First-principles data

DFT-PBEsol gives a slab model of the (101) surface of Au5Co (slab thickness ca. 11 Å, Miller indices {331} in the underlying cubic lattice, Zn substitution at the outermost Au positions) an average DOS within approximately ±0.2 eV of the Fermi level of 0.646 states/eV per atom, a spin polarization P close to the Fermi level of -52.38 % and a largest local magnetic moment (spin contribution) of 1.834 μ_B.
DFT-PBEsol predicts that the CuGe2Hf2(010) surface (C2/m) (slab thickness = 3.8 Å) has an average DOS within approximately ±0.2 eV of the Fermi level of 0.705 states/eV per atom.